Computed values

ZrPS(100) surface (#129), 7.1 Å film by r²SCAN → ionization potential (IP) 4.79 eV
KBS₂ (#167) by LDA (remark: doubtful: it includes the strain energy of another functional's geometry) → ΔHf -0.92 eV atom⁻¹
CuAl2O4 (I41/amd) by PBEsol → unit cell dimension a 5.717 Å, cell parameter along the c axis 8.081 Å
Hf₂Co₁₂Si₇ (#174), Pt(Co) defect (4-fold site), 1 in 24 by PBEsol → calculated energy of the lowest unoccupied state relative to the highest occupied state 0.000 eV
Sc₃InAl₂N₆ (#12), Va(Sc)⁰ defect (site 2 of 2), 36-atom cell, from the pure elements by BEEF-vdW (remark: doubtful: it includes the strain energy of another functional's geometry) → ΔEf 8.29 eV
Hf₂Ti₂VSe₁₀ (#12), ultrathin sheet, 1 layer by r²SCAN+D3(BJ) → near-Fermi-level density of states (DOS, window half-width ≈ 0.2 eV) 0.253 states/eV per atom, spin polarisation of the electronic states near the Fermi level 62.54 %, maximum atom-resolved spin moment 1.448 μ_B
RuCo6 (R-3), (10-11) surface, 12.4 Å film by PBEsol → workfunction 4.52 eV
UCu₅ (#216), Va(Cu)⁰ defect (16-fold site), 24-atom cell by PBEsol → near-Fermi-level density of states (DOS, window half-width ≈ 0.4 eV) 1.500 states/eV per atom, spin polarisation of the electronic states near the Fermi level 65.10 %, maximum atom-resolved spin moment 1.532 μ_B
Zr₂Ru₃PdSi₃ (#38) by r²SCAN → near-Fermi-level density of states (DOS, window half-width ≈ 0.4 eV) 0.549 states/eV per atom
NbMoSe₄ (#12) by mBEEF → near-Fermi-level density of states (DOS, window half-width ≈ 0.4 eV) 0.503 states/eV per atom
ZrPt₂Si₂(100) surface (#129), 7.8 Å film by r²SCAN+SOC → near-Fermi-level density of states (DOS, window half-width ≈ 0.2 eV) 0.417 states/eV per atom
Sc₂BiSbTe₆ (#6), ultrathin sheet, 1 layer by rVV10 → ΔHf -0.57 eV atom⁻¹
CdZnGeO₄ (#74), In(Zn) defect, 1 in 4 by HSE06 (remark: doubtful: it includes the strain energy of another functional's geometry) → ΔE_sub 0.99 eV
MgTi₂O₅ (#15), Sc(Ti) defect, 1 in 12 by r²SCAN → ΔE_sub 1.70 eV
TiMnRhCo(110) surface (#216), 4.2 Å film by PBEsol → average nearest-neighbor distance 2.398 Å, separation of the film's two opposite outermost atomic planes 2.270 Å, minimum nearest-neighbour distance 2.313 Å
SrAgBi (#62) by r²SCAN → calculated E_gap 0.00 eV